Compound & Symmetry & System & Functional & Remark & Result \\
\hline
thallium tungsten oxide (Tl$_{6}$WO$_{12}$) & R$\bar{3}$ & +6.75% shear deformation between [11$\bar{2}$0] and [0001] & HSE06 & - & calculated band gap 1.35 eV \\
TaTi3V6W2 & R-3m & R-3m order with 50% unlike pairs & SevenNet-l3i5 (machine-learned potential) & - & bulk modulus 197 GPa \\
C$_{12}$H$_{32}$N$_{2}$O$_{9}$ & C2 & - & LDA & doubtful & mean electron mass 8.93 m_e \\
SrLaAu$_{4}$Sn$_{4}$ intermetallic & P4mm & - & BLYP & - & volume 27.9 Å³/atom \\
MnPt$_{3}$ intermetallic & P4/mmm & - & rSCAN & not the ground state & energy of formation -0.37 eV/atom \\
zinc-blende mercury(II) sulfide & - & -0.75% biaxial strain parallel to (001) & PBEsol & - & energy relative to the unstrained cell 0.376 meV/atom; mean in-plane stress, positive in tension -0.310 GPa \\
AuCu3-type uranium trialuminide & - & - & TM & not the ground state & density of states within about 0.2 eV of the Fermi level 1.005 states/eV per atom; spin polarisation near the Fermi level 54.13 %; largest spin moment on one atom 2.065 μB \\
Cs$_{2}$NaBi intermetallic & P6$_{3}$/mmc & - & PET-MAD-S 1.6 (machine-learned potential) & - & elastic constant C44 8.22 GPa; Poisson's ratio (Hill average) 0.161; longitudinal speed of sound in a polycrystal 2.278 km/s; transverse speed of sound in a polycrystal 1.448 km/s; elastic Debye temperature 130.2 K \\
C$_{20}$H$_{16}$ & P$\bar{1}$ & at 4.5 GPa & TPSS & - & mean electron mass 3.30 m_e \\
Sr$_{3}$Al$_{3}$Ge$_{2}$TaO$_{14}$ & P321 & - & LDA & doubtful & hole mass (harmonic mean over directions) 2.888 m_e \\
cesium sodium iron iodide (Cs$_{2}$NaFeI$_{6}$) & P$\bar{3}$m1 & - & PET-OMat-S (machine-learned potential) & - & elastic constant C44 0.82 GPa; Poisson's ratio (Hill average) 0.278; longitudinal speed of sound in a polycrystal 1.400 km/s; transverse speed of sound in a polycrystal 0.776 km/s; elastic Debye temperature 72.23 K \\
TaWS$_{2}$Te$_{2}$ & P3m1 & -3.6% biaxial strain parallel to (0001) & r2SCAN+D3(BJ) & - & strain normal to the (0001) plane 1.889 % \\